According to r2SCAN, LaAg3Al2 (P6/mmm) has a σ_abs/V for a small spherical nanoparticle in water at λ = 400–700 nm of 22 μm²/μm³ and a σ_abs/V for a small spherical nanoparticle in water at λ = 700–1350 nm of 6.3 μm²/μm³.
At the r2SCAN level, CaPd4SnP2 (P4/mmm) shows a σ_abs/V for a small spherical nanoparticle in water at λ = 400–700 nm of 23 μm²/μm³ and a σ_abs/V for a small spherical nanoparticle in water at λ = 700–1350 nm of 7.2 μm²/μm³.